Q: What does r2SCAN+rVV10 give for one H2O molecule in glassy SiO2 of low density (transition-state structure in the ring of 7 Si and 7 O forming one cell's limiting constriction, whose centre lies 2.38 Å from the nearest atom of the undistorted network, shortest contact 1.89 Å from guest H to host O) (remark: the glass is a bond-switching model; one of the path's saddles is unconfirmed, so the barrier may be too low; a lower path may be missing)?
A: The 7th highest guest harmonic frequency in the frozen-host approximation is 250 1/cm and the 8th highest guest harmonic frequency in the frozen-host approximation is 210 1/cm.

Q: What does r2SCAN+rVV10 give for one CO2 molecule in porous organosilicate glass (SiCOH) with two methyl groups to three Si (modelled as Si27C18O45H54) (at one cell's lowest site, centred 2.99 Å from the nearest atom of the undisturbed glass, closest contact O to H 2.53 Å, at rest) (remark: the glass is a bond-switching model)?
A: The 7th highest guest harmonic frequency in the frozen-host approximation is 60 1/cm, the 8th highest guest harmonic frequency in the frozen-host approximation is 60 1/cm and the 9th highest guest harmonic frequency in the frozen-host approximation is 40 1/cm.